When a (010)-oriented surface of TaW2Mo (#35) (9.0 Å film) is calculated with r2SCAN, the work function is 4.80 eV. We ran revPBE on a (010)-oriented surface of beta-tungsten diphosphide (5.5 Å film) and found that its work function is 4.88 eV. When a (0001)-oriented surface of Rb3Bi (#194) (5.8 Å film) is calculated with LDA (remark: doubtful), the work function is 2.39 eV. When the (110) surface of Ti2HgSn (Pmmm) (4.8 Å film) is calculated with r2SCAN, the work function is 4.34 eV. We ran PBEsol on a (11-20)-oriented surface of FeCo2Ni4 (#166) (6.1 Å film) and found that its work function is 4.54 eV. When a (110)-oriented surface of CsCl-type HfOs (9.1 Å film) is calculated with PBE, the work function is 4.52 eV. When a (010)-oriented surface of ordered Zr0.5Ti0.5Si2 (#11) (5.4 Å film) is calculated with PBEsol, the work function is 4.37 eV. We ran LDA on the (110) surface of ScGa (Pm-3m) (4.7 Å film) and found that its work function is 3.84 eV. We ran LDA on a (11-20)-oriented surface of NaTiAsCl (#160) (5.2 Å film) and found that its work function is 3.98 eV. When an ultrathin sheet of CoICl is calculated with optB86b-vdW, the work function is 5.12 eV. We ran PBE on a (110)-oriented surface of CsCl-type iron monoaluminide (8.2 Å film) and found that its work function is 4.57 eV. We ran PBEsol on a (110)-oriented surface of MgZrRuIn (#99) (6.9 Å film) and found that its work function is 4.24 eV. When a (110)-oriented surface of molybdenum tetraboride (MoB4) (#71) (12.6 Å film) is calculated with PBE, the work function is 5.04 eV. When an ultrathin sheet of ordered YCI0.5Br0.5 (#8) (2 layers) is calculated with PBE+D3(BJ) (remark: doubtful), the work function is 4.51 eV. We ran PBEsol on a (010)-oriented surface of CuAl3 (#12) (9.8 Å film) and found that its work function is 4.17 eV. We ran PBE on a (001) film of Cu3Al2 (about 10 Å thick ({103} on the underlying tetragonal axes), with In for the outermost Al) and found that its work function is 3.97 eV. When an ultrathin sheet of SnCuO2 (#8) (2 layers) is calculated with rev-vdW-DF2, the work function is 4.65 eV. When the (100) surface of PtNiGe2 (Pmn21) (5.4 Å film) is calculated with PBE, the work function is 4.56 eV. When a (100)-oriented surface of SrScSi4 (#119) (8.4 Å film) is calculated with r2SCAN+rVV10, the work function is 3.36 eV. We ran PBE on the (10-10) surface of hexagonal Ag2O (P-3m1) (11.1 Å film) and found that its work function is 5.15 eV. When a (110)-oriented surface of rock-salt titanium mononitride (#225) (10.4 Å film) is calculated with PW91, the work function is 3.16 eV. Experiment gives TiN (Fm-3m) a work function of 3.74 eV (approximate value). We ran PW91 on a (010)-oriented surface of ordered TiSi0.5Ge0.5 (#12) (7.3 Å film) and found that its work function is 3.99 eV. When a (110)-oriented surface of HfZr2N3 (#139) (4.5 Å film) is calculated with PBEsol, the work function is 2.60 eV. When an ultrathin sheet of 3R-niobium disulphide (#160) (3 layers) is calculated with LDA (remark: doubtful: the result may have an error that comes from the set-up or the analysis), the work function is 6.38 eV.